First-principles data

compound  case  functional  remark  E_vac − E_VBM [eV]
SiS2  sheet, two layers, turned 180°, S over S  HSE06+D3  -  7.02
SnGeTe2  sheet  r2SCAN+rVV10  doubtful  4.91
CrSCl  two-dimensional structure  HSE06  doubtful  7.88
GaAlSeS  two-dimensional structure, 180°-twisted bilayer, Se-on-Se stacking  LDA  doubtful  5.16
CaTlSCl  two-dimensional structure, bilayer, 180° twist, Tl on top of S  r2SCAN+rVV10  doubtful  7.20
GeP  two-dimensional structure, 2L, parallel orientation, P eclipsing P  LDA  -  5.66
Sb2S2Te  two-dimensional structure, 2L, parallel, top-layer S over bottom-layer Te  r2SCAN+D3(BJ)  -  5.95
CdBr2  sheet, two layers, parallel, Br over Br  HSE06@PBE  -  7.97
Sc2Se3  sheet  r2SCAN  -  6.66
SiP  two-dimensional structure  vdW-DF3-opt2  -  6.22
VSe2H  two-dimensional structure, 180°-twisted bilayer, Se-on-Se stacking  LDA  -  5.87
CaMgSbI  sheet  HSE06+D3  -  5.58